Computed values

Task: estimate the r²SCAN result for Ti3Ga3Al2 (space group Pmmm, No. 47).
Answer: net magnetization 0.00 μB/atom

Task: estimate the HSE06 result for BaSiN2 (space group Cmce, No. 64).
Answer: net magnetization 0.00 μB/atom

Q: What does r²SCAN give for Ag16Cu8AuO4(PO4)7 (space group P1, No. 1) (remark: the magnetic order is undecided)?
A: The net magnetization is 0.06 μB/atom.

Task: estimate the HSE06 result for scheelite-type KIO4.
Answer: net magnetization 0.00 μB/atom

Q: What does r2SCAN+U give for Mg2GeO4 (space group P4122)?
A: The net magnetization is 0.00 μB/atom.

Task: estimate the r²SCAN result for Y3Sn5 (space group Fdd2, No. 43).
Answer: net magnetization 0.00 μB/atom

Task: estimate the r2SCAN+rVV10 result for Cu2BeSiS4 (space group I-42m, No. 121).
Answer: net magnetization 0.00 μB/atom

Task: estimate the r2SCAN+rVV10 result for Sb2TeSe2 (space group R-3m, No. 166).
Answer: net magnetization 0.00 μB/atom

Q: What does r²SCAN give for Mg8HfPd40Sb7 (space group I4/mmm, No. 139)?
A: The net magnetization is 0.00 μB/atom.

Q: What does r²SCAN give for CdIn2GeAs4 (space group I-42m, No. 121)?
A: The net magnetization is 0.00 μB/atom.

Task: estimate the r2SCAN+rVV10 result for Ba2InSe4 (space group P21/c, No. 14).
Answer: net magnetization 0.00 μB/atom

Q: What does r²SCAN give for Ba16WGe16Si15 (space group R3, No. 146)?
A: The net magnetization is 0.00 μB/atom.

Q: What does r2SCAN+rVV10 give for K2SnTe5 (space group I4/mcm, No. 140)?
A: The net magnetization is 0.00 μB/atom.

Task: estimate the r²SCAN result for Zr2AuZn (space group Pmmn, No. 59).
Answer: net magnetization 0.43 μB/atom

Task: estimate the r²SCAN result for Ta11NiSi24 (space group C2).
Answer: net magnetization 0.00 μB/atom

Task: estimate the r2SCAN+rVV10 result for CoCdIn2 (space group P42/mnm) (remark: the magnetic order is undecided).
Answer: net magnetization 0.00 μB/atom

Task: estimate the r2SCAN+rVV10 result for Sr2GaSi (space group Amm2, No. 38).
Answer: net magnetization 0.00 μB/atom

Task: estimate the r²SCAN result for TaNb2O6 (space group P21/c).
Answer: net magnetization 0.00 μB/atom

Q: What does r²SCAN give for Sr2Zn5Ga3 (space group P-4m2, No. 115)?
A: The net magnetization is 0.00 μB/atom.

Task: estimate the r²SCAN result for ordered Ge0.75Si0.25O2 (space group P3221, No. 154).
Answer: net magnetization 0.00 μB/atom

Q: What does HSE06 give for cubic CaSiO3 perovskite (space group Pm-3m)?
A: The net magnetization is 0.00 μB/atom.

Task: estimate the r²SCAN result for Hf3CS3 (space group P21/m).
Answer: net magnetization 0.00 μB/atom

Q: What does PBEsol give for Y15CrAu16 (space group Fm-3m, No. 225)?
A: The net magnetization is 0.00 μB/atom.

Q: What does r²SCAN give for NaY(SeO4)2 (space group I-4, No. 82)?
A: The net magnetization is 0.00 μB/atom.

Q: What does r²SCAN give for B2 TiFe?
A: The net magnetization is 0.00 μB/atom.

Task: estimate the r²SCAN result for MgAl2SnN4 (space group Pmn21, No. 31).
Answer: net magnetization 0.00 μB/atom

Q: What does HSE06 give for ordered Ba0.5Sr0.5ZrO3 (space group P4/mmm, No. 123)?
A: The net magnetization is 0.00 μB/atom.

Task: estimate the r²SCAN result for ScNbCN (space group R3m).
Answer: net magnetization 0.00 μB/atom

Task: estimate the r²SCAN result for Y3SnC (space group Pm-3m).
Answer: net magnetization 0.00 μB/atom

Task: estimate the r2SCAN+rVV10 result for ErBiCl6 (space group C2) (remark: 4f moments left out).
Answer: net magnetization 0.00 μB/atom

Q: What does r²SCAN give for Na2Mg2O3 (space group P21/c)?
A: The net magnetization is 0.00 μB/atom.

Task: estimate the r²SCAN result for Cr2Mn3Ga (space group P-3m1, No. 164).
Answer: net magnetization 0.78 μB/atom